| Compound | Space group | Method | Exfoliation energy without layer relaxation [meV/Å^2] | Interlayer d-spacing of the bulk [Å] | Closest atomic contact between neighboring layers [Å] |
|---|---|---|---|---|---|
| triclinic C10H15CaNO9P2 | #2 | r2SCAN+rVV10 | 48.4 | 7.62 | 1.51 |
| C$_{22}$H$_{20}$Ag$_{2}$F$_{6}$N$_{4}$O$_{6}$S$_{2}$ | P-1 | r2SCAN+rVV10 | 20.6 | 7.03 | 2.42 |
| AgC$_{3}$O$_{2}$N$_{4}$H$_{3}$ | P-1 | r2SCAN+rVV10 | 29.0 | 4.59 | 2.12 |
| C$_{5}$H$_{5}$CdIN$_{6}$O | P2$_{1}$/c | r2SCAN+rVV10 | 39.9 | 6.61 | 1.74 |
| C$_{2}$H$_{2}$F$_{3}$KO$_{4}$S | P2$_{1}$/c | r2SCAN+rVV10 | 10.3 | 11.04 | 2.53 |
| CaC$_{8}$O$_{4}$F$_{4}$·4H$_{2}$O | P2$_{1}$/m | r2SCAN+rVV10 | 88.7 | 6.61 | 1.77 |
| C$_{12}$H$_{12}$NaO$_{12}$Y | C222$_{1}$ | r2SCAN+rVV10 | 245.1 | 15.15 | 1.59 |
| K$_{2}$SiO$_{2}$(OH)$_{2}$·5H$_{2}$O | P2$_{1}$ | r2SCAN+rVV10 | 159.6 | 6.01 | 1.56 |
| In3ZrF7 | P1 | r2SCAN+rVV10 | 42.5 | 5.02 | 2.58 |
| H1 In1 S1 Se1 | Cmc2$_{1}$ | r2SCAN+rVV10 | 20.5 | 7.19 | 2.40 |
| H2 I3 Rb1 | P-1 | r2SCAN+rVV10 | 18.3 | 10.55 | 2.43 |
| CaPO$_{3}$F·2H$_{2}$O | P-1 | r2SCAN+rVV10 | 57.6 | 7.63 | 1.71 |